Simulation summary

[r2SCAN+D3(BJ)] RbLi2BiBr3Cl3 (P1), under biaxial strain of -0.5% in the (100) plane: average high-frequency dielectric constant = 2.939, orientationally averaged refractive index in the long-wavelength limit = 1.714
[DFT (PBEsol)] Au2SbAsS4 (P1), under biaxial strain of -3% in the (010) plane (remark: doubtful): average high-frequency dielectric constant = 11.67, orientationally averaged refractive index in the long-wavelength limit = 3.417